DFT results

At the r²SCAN+rVV10 level, a P4mm PbTiO$_{3}$(001) ferroelectric capacitor with SrO-terminated SrRuO$_{3}$(001) top and bottom electrodes in short circuit (17 cation planes thick, ending in TiO2, cubic perovskite SrRuO3 strained to fit the film, abrupt single-domain model, with Al in place of all the outermost cations at its top interface, polarized toward the top interface, reached by spontaneous reversal from the opposite polarity) (remark: not checked against measurements; sensitive to spin; carriers spilled into the film in r2SCAN+rVV10, so barriers and fields reflect a pinned band edge, not the interface) shows an electric displacement field in the film's middle of 76.1 μC/cm². At the r²SCAN+rVV10 level, the TiN/AlN/TiN stack in short circuit ((0001)-oriented wurtzite film, Ti-terminated (111) electrodes) (6 cation planes thick, rock-salt TiN strained to fit the film, abrupt single-domain model) (remark: not checked against measurements; the film is so thin that its interfaces distort its middle; sensitive to spin) shows an electric displacement field in the film's middle of 137.4 μC/cm².